Calculated properties

Compound  System  Method  Remark  Transition-state energy relative to the separated reactants [eV]
amorphous SiO2 with 4.1 OH per nm²  reaction OH* + triazole → C2H2N3* + H2O (triazole = 1,2,4-triazole), 1.45 nm² cell  ωB97M-V//r2SCAN+rVV10 with a CCSD(T) cluster correction  r2SCAN+rVV10 missed its lab check on barriers; one patch of a glass that a learned potential made; the slab has a lower form  0.23